A neutral Li interstitial in AgCd3PS6 (Cc) (44-atom cell) was studied in GGA-PBEsol, where its computed width of the largest electronic gap close to E_F equals 1.198 eV and its computed energy gap between occupied and unoccupied states equals 0.000 eV. K3SeO4F (I4/mcm) was studied in HSE06, where its computed width of the largest electronic gap close to E_F equals 6.200 eV and its computed energy gap between occupied and unoccupied states equals 6.200 eV. K2CdTiO4 (I-4) was studied in MS2, where its computed width of the largest electronic gap close to E_F equals 3.213 eV and its computed energy gap between occupied and unoccupied states equals 3.213 eV. Cu2HgSiSe2Te2 (Fmm2) was studied in HSE06, where its computed width of the largest electronic gap close to E_F equals 0.722 eV and its computed energy gap between occupied and unoccupied states equals 0.722 eV.